Calculated properties

crystal & space group & system & theory & average volume per atom [A^3/atom] \\
\hline
Ra₂LuBiO₆ & Fm-3m & - & r²SCAN & 16.0 \\
Mg₃NiO₄ & Pm-3m & -3% uniaxial strain along [110] & GGA-PBEsol & 9.0 \\